First-principles data

low-cristobalite SiO$_{2}$(101) (single-silanol coverage: 4.9 nm⁻²), band of the Si-O stretch of OH bonded to Si (2 modes per cell) at the reacting site after the step Ge-O-H* + Hf(NMe2)4 → Ge-O-Hf(NMe2)3* + HNMe2 (earlier: GeCl4 binds at O-H and loses Cl as HCl, then H2O replaces the grafted group's Cl with OH, releasing HCl (three times)), computational cell 1.6 nm² in area by PBEsol (remark: the product may have lower forms) → average length of the bonds undergoing the stretching vibration 1.626 Å